First-principles data

CCSD(T) with measured sublimation enthalpies predicts that the reaction Mo(C6H6)2(g) + 6 H2(g) → Mo(s) + 6 C2H4(g) has a reaction enthalpy at 298 K of -0.24 eV. ωB97M(2) with measured sublimation enthalpies predicts that the reaction 1/2 [RhCl(CO)2]2(g) + 1/3 H2(g) → Rh(s) + 2 CO(g) + 2/3 HCl(g) + 1/3 Cl(g) (remark: the same calculation in ωB97M-V missed its lab check) has a reaction enthalpy at 298 K of 1.84 eV. ωB97M-V with measured sublimation enthalpies gives the reaction Ru(MeCp)2(g) + 31/2 O2(g) → Ru(s) + 12 CO2(g) + 7 H2O(g) (remark: this method missed its lab check) a reaction enthalpy at 298 K of -66.78 eV. ωB97M-V with measured sublimation enthalpies predicts that the reaction Ir(CH2CHCHCH2)Cp(g) + 30/13 H2O(g) → Ir(s) + 10/13 CpH(g) + CH2CHCHCH2(g) + 15/13 CO2(g) + 5/2 H2(g) (remark: this method missed its lab check) has a reaction enthalpy at 298 K of 0.58 eV.